We ran HSE on interstitial H in amorphous In-Ga oxide (In:Ga = 1:1) (mean over samples) (remark: a learned potential made the glass; the activation energy is too high, to judge by measurements) and found that its minimax barrier for long-range diffusion starting at the lowest-energy site, charge state +1 is 1.51 eV.

We ran ωB97X-D3(BJ) on the gas-phase addition reaction of MoO2F2 with HI giving MoO(OH)F2I and found that its activation entropy at 298 K and 1 bar relative to the separated reactants on the singlet surface is -143.2 J/(mol K) and its ΔZPE‡ (singlet, relative to separated reactants) is 0.4 kJ mol⁻¹.